Compound, Symmetry, System, Functional, Remark, Result
MgY2Ag, P4/mmm, "(110) surface, 13.0 Å film", DFT-r2SCAN, -, mean nearest-neighbour distance 3.108 Å; z_max − z_min of the slab's atomic positions 10.53 Å; shortest interatomic distance 2.994 Å
tetragonal AgInTe2, "I-42d, No. 122", -, DFT-PBEsol, -, calculated energy separation between the highest filled and lowest empty states 0.075 eV
triclinic Tl2SiSe3, "P-1, No. 2", "substitutional I impurity at the Se site (I_Se) (site 3 of 3), 5.56% I", DFT-PBEsol, doubtful, net spin magnetisation per cell 0.500 μ_B; highest spin moment of any atom 0.057 μ_B
monoclinic ZrPdGe, "P2_1/m, No. 11", "(010)-oriented surface, 3.9 Å film", DFT-r2SCAN, -, CBM depth below vacuum 4.35 eV
Sn4GeTe5, I4, "(100) surface, 14.7 Å film", HSE12, -, CBM depth below vacuum 3.55 eV
hexagonal Zr6ZnSb2, "P-62m, No. 189", "(10-10)-oriented surface, 13.2 Å film", BEEF-vdW, doubtful: it includes the strain energy of another functional's geometry, surface energy per unit area 1.64 J/m2
cubic Ni2B, "Fm-3m, No. 225", "neutral B vacancy (V_B), 24-atom cell, B-rich", DFT-PBEsol, -, E_form 2.56 eV
hexagonal Au3Cu2Zn3, "P-62m, No. 189", "(10-10)-oriented surface, 12.1 Å film", r²SCAN+SOC, -, electronic density of states near the Fermi level (within about 0.2 eV) 0.311 states/eV per atom
V8GaC4, P-1, "neutral Ga-on-V antisite (site 1 of 4), 26-atom cell", DFT-r2SCAN, -, electronic density of states near the Fermi level (within about 0.4 eV) 0.625 states/eV per atom
trigonal TiSnS4, "P-3m1, No. 164", "neutral S vacancy (V_S) (site 4 of 4), 36-atom cell, from the pure elements", rVV10, -, E_form 1.74 eV
monoclinic PtSnS4, "C2/m, No. 12", -, r²SCAN+D3(BJ), -, bulk modulus B_0 46 GPa
tetragonal Ni12AlAs3, "P4/mmm, No. 123", "substitutional Co impurity at the Ni site (Co_Ni) (site 3 of 5), 8.33% Co", DFT-PBEsol, -, electronic density of states near the Fermi level (within about 0.4 eV) 0.791 states/eV per atom; near-E_F spin polarization -3.61 %; net spin magnetisation per cell 0.622 μ_B; highest spin moment of any atom 0.403 μ_B
orthorhombic Mo2CoB2, "Immm, No. 71", "(100)-oriented surface, 7.9 Å film", DFT (LDA), "doubtful: the cells may differ in a second way, such as a distortion that only some of them made, so their differences needn't come from the stated change", electronic density of states near the Fermi level (within about 0.2 eV) 0.717 states/eV per atom
InGaSb2, I-42d, "(110) surface, 6.7 Å film", DFT-PBEsol, -, surface energy per unit area 0.52 J/m2
Ti2NbZn3, P4/mmm, "Ta substituting for Ti, 1 in 8", DFT-r2SCAN, -, electronic density of states near the Fermi level (within about 0.4 eV) 0.747 states/eV per atom
tetragonal SrPtAl6, "P4/mmm, No. 123", "neutral Pt-on-Al antisite defect (Pt_Al) (5-fold site), 32-atom cell, from the pure elements", r²SCAN+SOC, doubtful: it includes the strain energy of another functional's geometry, E_form -2.26 eV
Rh7Pt2, P-31m, -, PET-MAD-S 1.6 (machine-learned potential), -, formation enthalpy -0.04 eV atom⁻¹
cubic MgSc2In, "Fm-3m, No. 225", "neutral Mg-on-Sc antisite defect (Mg_Sc), 32-atom cell", DFT (LDA), -, electronic density of states near the Fermi level (within about 0.4 eV) 0.787 states/eV per atom
In2Ga2STe5, Cm, "neutral Te vacancy (next to 2 In), 30-atom cell", DFT-r2SCAN, -, mean outward relaxation of the nearest neighbours around the defect -0.510 Å; largest displacement of a host atom 0.650 Å
cubic Ti3Sn, "Pm-3m, No. 221", "substitutional Al impurity at the Sn site (Al_Sn), 1 in 8", DFT-r2SCAN, -, lattice parameter along the a axis 4.141 Å; avg. dopant–NN distance (12 neighbors) 2.867 Å; atomic volume change ΔΩ/Ω_0 -0.989 %
tetragonal SrCaNb2O6, "I-42m, No. 121", "substitutional Mg impurity at the Ca site (Mg_Ca), 1 in 4", DFT-PBEsol, -, substitution energy E_sub 2.26 eV
orthorhombic LiMgInO3, "Imm2, No. 44", "(010)-oriented surface, 10.7 Å film", SCAN, doubtful: it includes the strain energy of another functional's geometry, surface energy per unit area 1.04 J/m2
Ga6P2AsSb3, P1, "neutral P vacancy (site 2 of 2), 24-atom cell, from the pure elements", r²SCAN+SOC, doubtful: it includes the strain energy of another functional's geometry, E_form 3.00 eV
monoclinic RuSbS, "P2_1, No. 4", -, DFT-r2SCAN, -, formation enthalpy -0.50 eV atom⁻¹
KLaSiS4, P21, "Pb substituting for K, 1 in 4", AM05, -, net spin magnetisation per cell 1 μ_B; highest spin moment of any atom 0.418 μ_B
chalcopyrite MgSiAs2, -, "substitutional Au impurity at the Si site (Au_Si), 1 in 8", DFT-HSE06, doubtful: it includes the strain energy of another functional's geometry, substitution energy E_sub 2.95 eV
hexagonal PdPtAg7, "P-6, No. 174", -, DFT (LDA), -, electronic density of states near the Fermi level (within about 0.4 eV) 0.361 states/eV per atom
trigonal Ta4TiRu7, "P3m1, No. 156", -, DFT-r2SCAN, -, mean atomic volume 15.7 Å^3/atom
monoclinic IrRhAl4, "C2/m, No. 12", -, vdW-DF3-opt2, -, electronic density of states near the Fermi level (within about 0.2 eV) 0.223 states/eV per atom
SrMgLaIn, P4mm, "(110) surface, 8.4 Å film", r²SCAN+SOC, -, electronic density of states near the Fermi level (within about 0.2 eV) 0.809 states/eV per atom
trigonal InSiS3, "P-31m, No. 162", "substitutional Al impurity at the Si site (Al_Si), 1 in 6", rev-vdW-DF2, doubtful: the cell isn't fully relaxed, net spin magnetisation per cell 0.924 μ_B; highest spin moment of any atom 0.116 μ_B
ScAgH4Cr2O10, P-1, "Nb substituting for Cr, 1 in 6", DSH, -, calculated energy separation between the highest filled and lowest empty states 2.951 eV; net spin magnetisation per cell 1 μ_B; highest spin moment of any atom 0.608 μ_B